DFT results

formula; system; functional; remark; result
short-circuited Mo(110)/HfO₂(001)/Mo(110) capacitor with a polar Pca2_1 film; 8 cation planes thick, bcc Mo strained to fit the film, abrupt single-domain model, polarization counted from cubic fluorite, with 1/2 O added for each outermost cation at its top interface; r2SCAN+rVV10; not checked against measurements; "average electron barrier of the two contacts, poled up minus poled down -0.33 eV; [E(P↑) − E(P↓)]/A -0.01 J m⁻²; first-order offset voltage applied to the top electrode to make Pup and P_down equally stable 0.01 V"
short-circuited Ru(0001)/Hf₀.₅Zr₀.₅O₂(111)/Ru(0001) capacitor with a polar Pca2_1 film; 6 cation planes thick, ordered alloy, hcp Ru strained to fit the film, abrupt single-domain model, polarization counted from cubic fluorite, with W in place of the metal of the electrode's first plane at its top interface; TASK on r2SCAN+rVV10 geometries; not checked against measurements; average electron barrier of the two contacts, poled up minus poled down -0.33 eV
a shorted capacitor of polar (Pca21) Hf0.5Zr0.5O2 (111) between Pt(111) electrodes; 6 cation planes thick, ordered alloy, fcc Pt strained to fit the film, abrupt single-domain model, polarization counted from cubic fluorite, with La in place of all the outermost cations and 1/2 O removed for each outermost cation at its top interface; LDA on r2SCAN+rVV10 geometries; "not checked against measurements; an electrode reconstructed"; "average electron barrier of the two contacts, poled up minus poled down -0.13 eV; [E(P↑) − E(P↓)]/A 0.03 J m⁻²"